Crystal	Symmetry	System	Functional	Electronic density of states near the Fermi level (within about 0.4 eV) [states/eV per atom]
hexagonal Se8TaW3	No. 187	+0.8% (0001) biaxial strain	r2SCAN+rVV10	0.197